{"compound": "Mg2Zn3STe4", "space_group": "R3m", "method": "CAM-B3LYP", "theoretical energy band gap [eV]": 4.6}
{"compound": "trigonal Nb2SrCa2BaO9", "space_group": "P-3m1", "method": "DD-RSH-CAM", "theoretical energy band gap [eV]": 6.2}
{"compound": "rhombohedral AuBa2As", "space_group": "R-3m", "method": "SCAN+rVV10", "theoretical energy band gap [eV]": 0.7}
{"compound": "MgCdHgSe3", "space_group": "Cm", "method": "DFT-HSE06", "theoretical energy band gap [eV]": 1.5}
{"compound": "orthorhombic PtIrW2", "space_group": "Pmmm", "method": "DFT-PBEsol", "theoretical energy band gap [eV]": 0.0}
{"compound": "trigonal Pt3HfS8", "space_group": "P-3m1", "method": "HSEsol", "theoretical energy band gap [eV]": 0.9}
{"compound": "orthorhombic GaAu3Sr2", "space_group": "Pmm2", "method": "HSE12s+SOC", "theoretical energy band gap [eV]": 0.0}
{"compound": "ScInW2N6", "space_group": "Pm", "method": "DFT-HSE06", "theoretical energy band gap [eV]": 2.5}
{"compound": "ZrCuAl2", "space_group": "P4/mmm", "method": "DFT-HSE06", "theoretical energy band gap [eV]": 0.0}
{"compound": "trigonal Ga2In2PAs3", "space_group": "P3m1", "system": "+3.6% uniaxial strain along [0001], other dimensions held", "method": "CAM-B3LYP", "theoretical energy band gap [eV]": 2.4}
{"compound": "tetragonal BVO4", "space_group": "I41/amd", "system": "on the lattice of BTaO4", "method": "mBJ", "theoretical energy band gap [eV]": 1.5}
{"compound": "tungstenite (tungsten disulfide)", "space_group": "P63/mmc", "system": "+1.2% shear strain between [0001] and [11-20]", "method": "r²SCAN+rVV10", "theoretical energy band gap [eV]": 1.1, "experimental value": "WS2 (P63/mmc): band gap 1.3 eV (single crystal, p-type)"}
{"compound": "orthorhombic Mg3S2Se", "space_group": "Immm", "method": "r²SCAN+D3(BJ)", "theoretical energy band gap [eV]": 3.0}
{"compound": "Na2LiRhH6", "space_group": "P-3m1", "system": "-1.6% biaxial strain in the (0001) plane", "method": "DFT-HSE06", "theoretical energy band gap [eV]": 3.9}
{"compound": "tetragonal Au8FeMnSc2", "space_group": "I4/mmm", "method": "AM05", "theoretical energy band gap [eV]": 0.0}
{"compound": "orthorhombic NaLaSrSSe2", "space_group": "Cmcm", "method": "DFT-HSE06", "theoretical energy band gap [eV]": 2.6}
{"compound": "rhombohedral Zn3CaS2Se2", "space_group": "R3m", "method": "GW (G0W0@HSE06)", "theoretical energy band gap [eV]": 2.8}
{"compound": "tetragonal CuTa2As4", "space_group": "P-4m2", "method": "DFT-r2SCAN", "theoretical energy band gap [eV]": 0.0}
{"compound": "CaNi2P2", "space_group": "Fmmm", "system": "on the lattice of SmNi2P2", "method": "HSEsol", "theoretical energy band gap [eV]": 0.0}
{"compound": "trigonal PtHfSe3Te", "space_group": "P3m1", "method": "HSEsol", "theoretical energy band gap [eV]": 0.3}
{"compound": "tetragonal GaAcSrO4", "space_group": "I4mm", "method": "DFT-HSE06", "theoretical energy band gap [eV]": 4.9}
{"compound": "orthorhombic SnZrO4", "space_group": "Cmmm", "method": "RS-DDH", "theoretical energy band gap [eV]": 4.3}
{"compound": "tetragonal BiZnHf", "space_group": "I4/mmm", "method": "DFT-HSE06", "theoretical energy band gap [eV]": 0.0}
{"compound": "trigonal Al2GaPSb2", "space_group": "P3m1", "system": "+1.2% biaxial strain in the (0001) plane", "method": "B3LYP", "theoretical energy band gap [eV]": 0.0}